compound, symmetry, functional, width of the clear window above the lowest plasmon [eV], width of the hyperbolic range of photon energy [eV], chroma C*, lightness L*, redness a*, yellowness b*
half-Heusler MgCuSn, -, r2SCAN meta-GGA, 0.02, 0.00, 39, 55, 23, -31
cubic SrVO3, -, r2SCAN meta-GGA, 1.36, 0.00, 17, 45, 0.00, -17
tetragonal Al11Se16, P-4m2, r2SCAN meta-GGA, 2.10, 0.00, 6, 52, -1, -6
cubic Ti4O3N, Pm-3m, r2SCAN meta-GGA, 0.72, 0.00, 4, 92.7, -2, 3
tetragonal In11S16, P-4m2, r2SCAN meta-GGA, 1.79, 0.00, 7, 53, -1, -6
rhombohedral LiY3Te4, R-3m, r²SCAN+rVV10, 0.09, 0.42, 16, 50, 1, -16
CaBi3O6, R-3, r2SCAN meta-GGA, 0.13, 1.14, 2, 47, -1, 1.7
tetragonal La4HfN5, I4, r2SCAN meta-GGA, 0.63, 0.00, 4, 54, -1, -3
monoclinic Sc5AsSe5, C2/m, r2SCAN meta-GGA, 0.00, 0.00, 11, 56, -2, -11
Y2AsO, R-3m, r2SCAN meta-GGA, 0.03, 0.00, 4, 60.9, 4, 0.0
monoclinic MgZr4N5, C2/m, r2SCAN meta-GGA, 0.29, 0.00, 72, 84.6, -6, 72
La2PSe, R-3m, r2SCAN meta-GGA, 0.58, 0.00, 14, 53, -9, -11
2H-TaSe2, -, r2SCAN meta-GGA, 0.50, 0.47, 7, 59, -4, -5
NaMoO3, Pm-3m, r2SCAN meta-GGA, 1.24, 0.00, 88, 70, 43, 77
ZnGa5O8, F-43m, r2SCAN meta-GGA, 4.08, 0.00, 30, 20, 30, -6
orthorhombic Sc5As4S, Immm, r2SCAN meta-GGA, 0.00, 0.00, 2, 68.5, -2, 0.0
La4Bi3Se, P2/c, r2SCAN meta-GGA, 0.29, 0.00, 2, 66, 0.00, -2
monoclinic Ho5S7, C2/m, r2SCAN meta-GGA, 0.21, 0.60, 9, 46, 1, -9